Simulation summary

bixbyite In2O3, carbon–tin complex (C_{O}–Sn_{In}), charge 0, spin 1/2, on the In site with 6 O at a mean 2.18 Å, about C1 symmetry, nucleus: In with 1 C at 2.15 Å and 5 O at 2.19 to 2.29 Å, 2.15 Å from the atom with the most spin | DD-PBE0 on HSE06 geometries | quadrupolar coupling constant C_Q of ¹¹⁵In: -334 MHz | atomic spin population (Voronoi partitioning): 0.002 electrons